First-principles data

Hf9 N16 Si8 (P31m), nonmagnetic calculation
functional: r2SCAN
average volume per atom: 12.5 A^3/atom

antiperovskite Sr3SbN (Pm-3m)
functional: r2SCAN+rVV10
ρ: 4.81 g/cc
energy relative to the most stable decomposition products: -105 meV per atom
cohesive energy E_c: 3.85 eV atom⁻¹

C5 Cr7 (Cmcm)
functional: r2SCAN
largest local moment: 1.99 μ_B
saturation magnetization: 0.00 T
abs((N_↑ − N_↓)/(N_↑ + N_↓)) at E_F: 0.00 %

quadruple perovskite YCu3Fe4O12 (Im-3)
functional: r2SCAN+U
ρ: 5.78 g/cc
energy relative to the most stable decomposition products: 24 meV per atom

Na2 Ni3 O7 (P-1)
functional: r2SCAN+U
bulk modulus K: 94 GPa

N1 Sc2 Se1 (R-3m)
functional: r2SCAN
average volume per atom: 15.4 A^3/atom

As1 In1 O6 Si1 (P-31c)
functional: r2SCAN
ρ: 5.81 g/cc
energy relative to the most stable decomposition products: 21 meV per atom
cohesive energy E_c: 5.05 eV atom⁻¹

Ba3HfO5 (Amm2)
functional: r2SCAN
modulus of rigidity: 54 GPa
tensile modulus: 139 GPa